Computed values

With r2SCAN+rVV10, we obtain for the (102) surface of AgCuHgGeTe4 [I-4] a surface formation energy of 0.42 J/m².
With r2SCAN, we obtain for the (10-10) surface of wurtzite ZnSe [P63mc] a surface formation energy of 0.38 J/m². Experimentally, ZnSe (F-43m) has a surface energy of 0.6 J/m² ((110) face, fracture energy, fracture experiments).
Calculations on triclinic As1 Ca1 P2(01-1) surface [P-1, #2] with r2SCAN yield a surface formation energy of 0.71 J/m².
Calculations on the (211) surface of ThRhCd2 [Fm-3m] with r2SCAN (remark: perhaps lowered by a distortion) yield a surface formation energy of 0.16 J/m².
Calculations on α-CdSO4(100) surface [Pmn21, #31] with r2SCAN yield a surface formation energy of 0.48 J/m².
Calculations on the (1-11) surface of CdSnGeAsP [P1] with r2SCAN yield a surface formation energy of 0.67 J/m².
With r2SCAN+rVV10, we obtain for triclinic Cu1 In3 Se5(100) surface [P1, #1] a surface formation energy of 0.60 J/m².
With r2SCAN, we obtain for monoclinic Ir1 O6 Sr2 Y1(11-3) surface [P21/c, #14] (remark: perhaps lowered by a distortion) a surface formation energy of 1.32 J/m².
Calculations on orthorhombic Cu4 Pr3 Si4(110) surface [Immm, #71] with r2SCAN yield a surface formation energy of 1.33 J/m².
Calculations on triclinic Bi1 Nb1 O6 Ti1(1-10) surface [P1, #1] with r2SCAN yield a surface formation energy of 0.81 J/m².
Calculations on orthorhombic Ba2 Ge5 Pt3(130) surface [Ibam, #72] with r2SCAN yield a surface formation energy of 0.79 J/m².
Calculations on trigonal Al3 Ca3 Nb1 O14 Si2(11-21) surface [P321, #150] with r2SCAN yield a surface formation energy of 1.22 J/m².
Calculations on the (110) surface of MgCdZn2Te4 [I-4] with r2SCAN yield a surface formation energy of 0.32 J/m².
Calculations on tetragonal Cu3 Ge1 Se4(213) surface [I-42m, #121] with r2SCAN+rVV10 yield a surface formation energy of 0.67 J/m².
With r2SCAN, we obtain for monoclinic Bi4 Na2 O7(100) surface [C2/c, #15] a surface formation energy of 0.27 J/m².
With r2SCAN, we obtain for monoclinic Ni8 P2 Sc1(010) surface [C2/m, #12] (non-spin-polarized) a surface formation energy of 2.12 J/m².